{"formula": "α-cristobalite SiO2(101) with 4.9 single silanols per nm²", "case": "band of the Si-O stretch of OH bonded to Si (mixed with the bend of OH bonded to Si; motion of the slab's own bonds; 6 modes per cell) at the reacting site before the step O-H* + SiMe2(NMe2)2 → O-SiMe(NMe2)2* + CH4, 1.6 nm² cell", "xc": "DFT-PBEsol", "remark": "such values missed their lab check in r2SCAN+rVV10", "ω_harm (intensity-weighted mean) [1/cm]": 906}